First-principles data

compound & space group & system & method & result & observed \\
\hline
Ba$_{8}$Hf$_{3}$Sb$_{4}$O$_{24}$ & Pm$\bar{3}$m, no. 221 & (100) surface plane & r²SCAN & valence band maximum below the vacuum level 5.97 eV & - \\
Ni$_{3}$Ta$_{7}$O$_{20}$ & Cmmm, no. 65 & neutral O vacancy, O-rich & r²SCAN & E$_{f}$ 5.30 eV & - \\
La2O2Se & P-3m1 & - & the study of doping limits (r²SCAN, against HSE06's band edges) & p-type Fermi-level pinning energy above the valence-band maximum -0.01 eV; n-type doping limit below the CBM -0.36 eV & - \\
diopside (CaMgSi2O6) & C2/c & (13-1) surface & r²SCAN & specific surface energy 1.22 J m-2 & - \\
Mg$_{3}$Co$_{8}$Ni$_{12}$B$_{6}$ & Fm$\bar{3}$m, no. 225 & - & r²SCAN & E$_{f}$ -0.16 eV/atom & - \\
Ta & Im-3m & (310) surface & r²SCAN+rVV10 & specific surface energy 3.06 J m-2 & Ta (bcc, Im-3m): mean surface energy = 2.9 J/m² (value for 0 K) \\
Co$_{2}$CuTe & P$\bar{3}$m1, no. 164 & - & r²SCAN & maximum local moment m$_{max}$ 2.13 Bohr magnetons; net magnetization 0.00 T; modulus of the electron spin polarization P(E$_{F}$) 0.00 %; magnetic energy difference ΔE = E$_{other}$ − E$_{FM}$ (lowest-energy other order) -5 meV per magnetic atom & - \\
BaTi4O6 & P4/mmm & - & r²SCAN+U & net magnetization 0.00 Bohr magnetons per atom & - \\
LiRhZnGe & F$\bar{4}$3m, no. 216 & - & r²SCAN+rVV10 & computed band gap 0.00 eV & - \\
CsLaNb$_{2}$O$_{7}$ & Pmc2$_{1}$, no. 26 & - & HSE06 & computed band gap 3.71 eV & - \\
BiGa$_{3}$O$_{6}$F$_{2}$ & Cmmm, no. 65 & - & optB86b-vdW & crystal density 6.77 g/cm3; energy above the lowest-energy combination of other phases 102 meV atom⁻¹ & - \\
MnP-type palladium monosilicide & Pnma, no. 62 & - & r²SCAN+rVV10 & E$_{f}$ -0.52 eV/atom & formation enthalpy = -57.7 kJ/mol (298 K) \\
CsHfVO$_{5}$ & Pna2$_{1}$, no. 33 & - & HSE06 & computed E$_{g}$ (direct) 4.40 eV; computed energy gap including spin-orbit interaction 4.40 eV & - \\
LuTi$_{30}$C$_{31}$ & R$\bar{3}$, no. 148 & - & r²SCAN & modulus of elasticity in shear 185 GPa; Young's modulus 447 GPa & - \\
LuF3 & P-3c1 & - & r²SCAN & net magnetization 0.00 Bohr magnetons per atom & - \\
Zn$_{15}$Hf$_{16}$RuO$_{48}$ & R3, no. 146 & - & G0W0@r²SCAN, before the exciton & computed E$_{g}$ (G0W0, no excitonic correction) 3.39 eV & - \\